First-principles data

1. Cr [Im-3m]: DFT (LDA) N(E) within ~0.2 eV of EF 0.696 states/eV per atom, average electron speed at the Fermi level 5.551 10⁵ m/s, polycrystalline shear modulus in the Voigt-Reuss-Hill approximation 134.4 GPa, aggregate Young's modulus Y (VRH) 351.7 GPa, elastic modulus C11 590.1 GPa, elastic modulus C12 163.9 GPa [experiment: shear modulus = 115.4 GPa, Young's modulus = 279.1 GPa (isotropic), C11 = 339.8 GPa (bcc, 298 K), C12 = 67.8 GPa (bcc, single crystal, 298 K)]
2. RuO₂ [P4₂/mnm], (001) in-plane biaxial strain of -3.6%, no out-of-plane cell relaxation: DFT-PBEsol N(E) within ~0.2 eV of EF 0.496 states/eV per atom, strain-induced change in total energy 55.05 meV/atom, mean biaxial stress (tension positive) -25.33 GPa
3. 1T-TiSe₂: DFT (LDA) N(E) within ~0.2 eV of EF 0.323 states/eV per atom, average electron speed at the Fermi level 3.944 10⁵ m/s
4. Pt₃Cd₃AlAs [Pmm2]: DFT-PBE N(E) within ~0.2 eV of EF 0.279 states/eV per atom